Simulation summary

* amorphous In-Ga mixed oxide with a molar In-to-Ga ratio of 3:1, O atom (bonded to 4 In; 3.50 Å from the defect) at an O vacancy holding two H (charge +2; as one H on metal and a hydroxyl; the missing O was bonded to 2 In and 2 Ga; nearest metals Ga at 1.8 Å, In at 2.4 Å, Ga at 2.4 Å, In at 2.4 Å and Ga at 3.4 Å): r2SCAN (remark: not checked against measurements; a learned potential made the glass; without the cell's charged background, about 0.2 eV higher per unit of positive charge; with the core hole its sign may differ) initial-state O 1s binding-energy shift (relative to its element's mean in the defect-free film) 0.26 eV, initial-state O 1s binding-energy shift (relative to the same atom without the defect) 0.12 eV
* amorphous In-Ga oxide (In:Ga = 2:1), O atom (bonded to 3 In and 1 Ga; 3.53 Å from the defect) at an O vacancy holding two H (charge +2; as one H on metal and a hydroxyl; the missing O was bonded to 1 In and 2 Ga; nearest metals Ga at 1.8 Å, Ga at 2.0 Å, In at 2.6 Å, In at 3.3 Å and In at 3.3 Å): r2SCAN (remark: not checked against measurements; a learned potential made the glass; includes a lasting rearrangement of the glass; without the cell's charged background, about 0.2 eV higher per unit of positive charge; with the core hole its sign may differ) initial-state O 1s binding-energy shift (relative to its element's mean in the defect-free film) 0.09 eV, initial-state O 1s binding-energy shift (relative to the same atom without the defect) 0.09 eV
* amorphous In-Zn oxide (In:Zn = 1:2), O atom (bonded to 3 In; 3.24 Å from the defect) at an O vacancy holding one H (charge +1; as H on metal; the missing O was bonded to 2 In and 2 Zn; nearest metals Zn at 1.9 Å, In at 2.3 Å, Zn at 2.6 Å, In at 2.7 Å and Zn at 3.1 Å): r2SCAN (remark: not checked against measurements; a learned potential made the glass; without the cell's charged background, about 0.2 eV higher per unit of positive charge; with the core hole its sign may differ) initial-state O 1s binding-energy shift (relative to its element's mean in the defect-free film) -0.13 eV, initial-state O 1s binding-energy shift (relative to the same atom without the defect) 0.02 eV
* amorphous Ga-Zn mixed oxide with a molar Ga-to-Zn ratio of 1:2, O atom (bonded to 1 Ga and 2 Zn; 3.20 Å from the defect) at an O vacancy with one H 4.0 Å away (charge -1; as H on metal; the missing O was bonded to 1 Ga and 2 Zn; the metals nearest to the vacant site are Zn at 1.4 Å, Zn at 1.7 Å, Ga at 2.1 Å, Ga at 3.1 Å and Zn at 3.2 Å): r2SCAN (remark: not checked against measurements; a learned potential made the glass; metals trap two of the electrons, and in HSE06 such forms are almost never as stable as charge +1; without the cell's charged background, about 0.2 eV higher per unit of positive charge; with the core hole its sign may differ) initial-state O 1s binding-energy shift (relative to its element's mean in the defect-free film) -0.12 eV, initial-state O 1s binding-energy shift (relative to the same atom without the defect) 0.02 eV
* amorphous phase of In-Ga-Zn-O with 1:1:2 cation stoichiometry, O atom (bonded to 1 In, 1 Ga and 1 Zn; 3.98 Å from the defect) at an O vacancy holding one H (charge -1; as H on metal; the missing O was bonded to 1 In, 1 Ga and 2 Zn; nearest metals In at 1.7 Å, Zn at 2.1 Å, Zn at 2.2 Å, Ga at 2.6 Å and Ga at 3.5 Å): r2SCAN (remark: not checked against measurements; a learned potential made the glass; metals trap two of the electrons, and in HSE06 such forms are almost never as stable as charge +1; without the cell's charged background, about 0.2 eV higher per unit of positive charge; with the core hole its sign may differ) initial-state O 1s binding-energy shift (relative to its element's mean in the defect-free film) 0.14 eV, initial-state O 1s binding-energy shift (relative to the same atom without the defect) 0.05 eV
* amorphous In-Zn mixed oxide with a molar In-to-Zn ratio of 1:3, O atom (bonded to 2 In and 1 Zn; 3.25 Å from the defect) at an O vacancy holding two H (charge 0; as two H on metals; the missing O was bonded to 3 In and 1 Zn; nearest metals In at 1.7 Å, Zn at 2.3 Å, In at 2.4 Å, In at 2.7 Å and In at 3.6 Å): r2SCAN (remark: not checked against measurements; a learned potential made the glass; with the core hole its sign may differ) initial-state O 1s binding-energy shift (relative to its element's mean in the defect-free film) -0.33 eV, initial-state O 1s binding-energy shift (relative to the same atom without the defect) -0.05 eV
* amorphous Ga-Zn oxide (Ga:Zn = 5:1), O atom (bonded to 3 Ga; 2.80 Å from the defect) at interstitial H (charge -1; as H on metal; nearest metals Ga at 1.5 Å, Zn at 2.0 Å, Ga at 3.0 Å, Ga at 3.3 Å and Ga at 3.3 Å): r2SCAN (remark: not checked against measurements; a learned potential made the glass; usually not the lowest form at this charge; includes a lasting rearrangement of the glass; without the cell's charged background, about 0.2 eV higher per unit of positive charge; with the core hole its sign may differ) initial-state O 1s binding-energy shift (relative to its element's mean in the defect-free film) -0.22 eV, initial-state O 1s binding-energy shift (relative to the same atom without the defect) 0.13 eV
* amorphous In-Ga mixed oxide with a molar In-to-Ga ratio of 1:1, O atom (bonded to 2 In and 1 Ga; 2.91 Å from the defect) at interstitial H (charge -1; as H on metal; nearest metals In at 1.8 Å, In at 2.0 Å, Ga at 3.1 Å, Ga at 3.5 Å and Ga at 3.7 Å): r2SCAN (remark: not checked against measurements; a learned potential made the glass; usually not the lowest form at this charge; without the cell's charged background, about 0.2 eV higher per unit of positive charge; with the core hole its sign may differ) initial-state O 1s binding-energy shift (relative to its element's mean in the defect-free film) -0.32 eV, initial-state O 1s binding-energy shift (relative to the same atom without the defect) -0.12 eV
* amorphous phase of In-Ga-Zn-O with 2:1:3 cation stoichiometry, O atom (bonded to 2 In and 2 Zn; 3.16 Å from the defect) at interstitial H (charge -1; as a hydroxyl; nearest metals In at 2.3 Å, In at 2.5 Å, Zn at 2.5 Å, Zn at 2.6 Å and Zn at 2.7 Å): r2SCAN (remark: not checked against measurements; a learned potential made the glass; metals trap two of the electrons, and in HSE06 such forms are almost never as stable as charge +1; without the cell's charged background, about 0.2 eV higher per unit of positive charge; with the core hole its sign may differ) initial-state O 1s binding-energy shift (relative to its element's mean in the defect-free film) -0.38 eV, initial-state O 1s binding-energy shift (relative to the same atom without the defect) -0.03 eV
* amorphous In-Ga oxide (In:Ga = 1:5), O atom (bonded to 1 In and 2 Ga; 2.44 Å from the defect) at an O vacancy with one H 3.0 Å away (charge -1; as H on metal; the missing O was bonded to 3 Ga; the metals nearest to the vacant site are Ga at 1.4 Å, Ga at 1.7 Å, Ga at 2.2 Å, Ga at 3.5 Å and Ga at 3.5 Å): r2SCAN (remark: not checked against measurements; a learned potential made the glass; metals trap two of the electrons, and in HSE06 such forms are almost never as stable as charge +1; includes a lasting rearrangement of the glass; without the cell's charged background, about 0.2 eV higher per unit of positive charge; with the core hole its sign may differ) initial-state O 1s binding-energy shift (relative to its element's mean in the defect-free film) 0.01 eV, initial-state O 1s binding-energy shift (relative to the same atom without the defect) -0.01 eV
* amorphous Ga-Zn mixed oxide with a molar Ga-to-Zn ratio of 1:5, O atom (bonded to 4 Zn; 3.39 Å from the defect) at an O vacancy holding one H (charge +1; as H on metal; the missing O was bonded to 1 Ga and 2 Zn; nearest metals Ga at 1.7 Å, Zn at 1.9 Å, Zn at 2.1 Å, Ga at 3.2 Å and Zn at 3.2 Å): r2SCAN (remark: not checked against measurements; a learned potential made the glass; without the cell's charged background, about 0.2 eV higher per unit of positive charge; with the core hole its sign may differ) initial-state O 1s binding-energy shift (relative to its element's mean in the defect-free film) -0.38 eV, initial-state O 1s binding-energy shift (relative to the same atom without the defect) 0.19 eV
* amorphous Ga2O3, O atom (bonded to 3 Ga; 3.26 Å from the defect) at interstitial H (charge +1; as a hydroxyl; nearest metals Ga at 2.4 Å, Ga at 2.5 Å, Ga at 3.0 Å, Ga at 3.1 Å and Ga at 3.2 Å): r2SCAN (remark: not checked against measurements; a learned potential made the glass; without the cell's charged background, about 0.2 eV higher per unit of positive charge; with the core hole its sign may differ) initial-state O 1s binding-energy shift (relative to its element's mean in the defect-free film) 0.24 eV, initial-state O 1s binding-energy shift (relative to the same atom without the defect) 0.06 eV
* amorphous In-Ga-Zn oxide (In:Ga:Zn = 2:3:1), O atom (bonded to 1 In, 1 Ga and 1 Zn; 3.54 Å from the defect) at interstitial H (charge -1; as a hydroxyl; nearest metals Zn at 2.4 Å, Ga at 2.6 Å, In at 2.7 Å, In at 2.8 Å and Ga at 3.0 Å): r2SCAN (remark: not checked against measurements; a learned potential made the glass; it may ionize in a larger cell; metals trap two of the electrons, and in HSE06 such forms are almost never as stable as charge +1; without the cell's charged background, about 0.2 eV higher per unit of positive charge; with the core hole its sign may differ) initial-state O 1s binding-energy shift (relative to its element's mean in the defect-free film) -0.30 eV, initial-state O 1s binding-energy shift (relative to the same atom without the defect) -0.10 eV
* amorphous In-Ga-Zn oxide (In:Ga:Zn = 5:1:6), O atom (bonded to 1 In and 3 Zn; 3.07 Å from the defect) (the lower in shift of 2 such) at an O vacancy (charge 0; the missing O was bonded to 4 Zn; nearest metals Zn at 1.5 Å, Zn at 1.6 Å, Zn at 1.7 Å, Zn at 2.9 Å and Zn at 3.2 Å): r2SCAN (remark: not checked against measurements; a learned potential made the glass; with the core hole its sign may differ) initial-state O 1s binding-energy shift (relative to its element's mean in the defect-free film) 0.06 eV, initial-state O 1s binding-energy shift (relative to the same atom without the defect) -0.06 eV
* amorphous phase of In-Ga-Zn-O with 3:2:1 cation stoichiometry, O atom (bonded to 3 In and 1 Ga; 2.96 Å from the defect) at interstitial H (charge -1; as a hydroxyl; nearest metals Ga at 2.6 Å, In at 2.7 Å, In at 2.8 Å, In at 3.0 Å and In at 3.4 Å): r2SCAN (remark: not checked against measurements; a learned potential made the glass; it may ionize in a larger cell; metals trap two of the electrons, and in HSE06 such forms are almost never as stable as charge +1; without the cell's charged background, about 0.2 eV higher per unit of positive charge; with the core hole its sign may differ) initial-state O 1s binding-energy shift (relative to its element's mean in the defect-free film) 0.08 eV, initial-state O 1s binding-energy shift (relative to the same atom without the defect) 0.04 eV
* amorphous In-Ga mixed oxide with a molar In-to-Ga ratio of 1:2, O atom (bonded to 3 Ga; 3.15 Å from the defect) at an O vacancy holding two H (charge +2; as one H on metal and a hydroxyl; the missing O was bonded to 3 Ga; nearest metals Ga at 2.0 Å, Ga at 2.1 Å, Ga at 2.3 Å, Ga at 2.8 Å and Ga at 3.1 Å): r2SCAN (remark: not checked against measurements; a learned potential made the glass; without the cell's charged background, about 0.2 eV higher per unit of positive charge; with the core hole its sign may differ) initial-state O 1s binding-energy shift (relative to its element's mean in the defect-free film) 0.10 eV, initial-state O 1s binding-energy shift (relative to the same atom without the defect) 0.36 eV